First-principles data

Crystal & Symmetry & Functional & Modulus of rigidity (G) [GPa] & Modulus of elasticity [GPa] \\
\hline
Ca$_2$CuGa$_2$As$_3$ & P-6m2, hexagonal & r²SCAN+rVV10 & 46 & 113 \\
SrCa$_2$Ru$_2$O$_7$ & Cmc2$_1$, orthorhombic & r²SCAN+rVV10 & 65 & 174 \\
K$_2$La$_2$AlNb$_2$O$_{10}$ & I4/mmm, tetragonal & DFT-r2SCAN & 60 & 154 \\
Ti16N17 & P-1 & r²SCAN+rVV10 & 199 & 484 \\